CuAl3 (space group I4/mmm), Cd substituting for Al (site 1 of 2), 1 in 24 by DFT-r2SCAN => ΔE_sub 0.6 eV
chalcopyrite AgInS2 (space group I-42d), Mo substituting for Ag, 1 in 8 by DFT-r2SCAN => ΔE_sub 2.6 eV